We ran r2SCAN+rVV10 with HSE06 band edges on germanium incorporated on the zinc sublattice in tetragonal magnesium zinc selenide (MgZnSe$_{2}$) (P-4m2) (an ordered alloy, with the pure elements as reservoirs) (remark: not checked against measurements) and found that its formation energy with Fermi level in mid gap is 2.22 eV and its most stable charge with Fermi level in mid gap is 0.00 e. When the band of the symmetric Ru-C stretch of CH bonded to two C and Ru (one mode per cell) at the reacting site before the step O-Ru(C5H5)* + H2O + H2O → O-Ru(OH)* + CpH + H2O (earlier: RuCp2 binds at O-H and loses Cp as CpH) on α-cristobalite SiO$_{2}$(101) slab bearing 4.9 single silanols (≡Si-OH) per square nanometer of surface (1.6 nm² cell) is calculated with PBEsol, the mean length of the stretching bonds is 2.102 Å. We ran r2SCAN with HSE06 band edges on an arsenic interstitial defect in monoclinic scandium aluminum nitride (ScAl$_{7}$N$_{8}$) (Cm) (an ordered alloy, in the growth that favours it most, with chemical potentials relative to the elements of 0 eV for As) (remark: a lower state may be missing; not converged with the cell's size; not checked against measurements) and found that its formation energy with Fermi level at valence band top (charge -1) is 10.45 eV. We ran HISS on copper incorporated on the yttrium sublattice in C-type yttrium oxide (on the Y site with 6 O neighbours at a mean 2.28 Å, net spin 1 μB at charge -1 and 0 μB at charge -2) (remark: it has rearranged away from the named sites; the host also self-traps holes; such values missed their lab check) and found that its vertical emission energy if radiative (hole capture at charge -2) is 2.41 eV and its vertical photoionization energy (hole release from charge -1) is 5.80 eV. When an N atom (bonded to 2 C and Sn, and to Ni of the surface; one of 2 alike) of intact adsorbed Sn(NMe2)4 on bare NiSi(010), in the setting Pnma, whose b is the shortest axis (coverage 0.44 per nm²) is calculated with r2SCAN on r2SCAN+rVV10 geometries (remark: the thin slab distorts; the surface is metastable, as it has a lower form; at best metastable, as a reacted form is lower), the Bader charge of N (ground state) is -1.18 e, the Bader charge of N (with the core hole, counting its charge) is -1.17 e, the adsorbate's gain of Bader electrons with the core hole (which overstates the charge transfer) is 0.65 and the range of the initial-state N 1s shifts over the like atoms (highest less lowest) is 0.17 eV. When osmium incorporated on the hafnium sublattice in baddeleyite-type hafnium oxide (charge +1, spin 3/2, about C1 symmetry, nucleus: Os with 6 O at 1.89 to 2.05 Å, part of the defect and with the most spin) is calculated with PBEsol on HSE06 geometries (remark: transition-metal guests' couplings missed their lab check; much of the isotropic part may be the PAW potential's error; the PAW potential made test molecules' isotropic parts too large; the orbital term is left out, and may be large; the isotropic part lacks core polarization), the isotropic ¹⁸⁹Os hyperfine coupling a is -180 MHz. We ran rev-vdW-DF2//r2SCAN+rVV10 on the etch step *GaCl + HCl(g) → *GaCl-Cl + H (on 1 As), where Cl is shared with Ga (HCl splitting its H-Cl bond; once the site has reacted with 1 HCl) on bare GaAs(110) (1.35 nm² cell) (remark: not checked against measurements; a barrierless path may exist; a higher saddle may lie on the way; a lower path may exist; the molecule first splits at other atoms; the saddle covers only a later part of the step) and found that its activation barrier (from the start of the path) is 0.86 eV and its transition-state energy (relative to the separated reactants) is -0.20 eV. We ran PBEsol on diffusion of the interstitial C along the (211) twin boundary in C11b WSi2 (remark: not checked against measurements; some host atoms leave their sites in the lowest form) and found that its segregation energy from the same defect in bulk WSi2 (negative if bound) is -2.43 eV.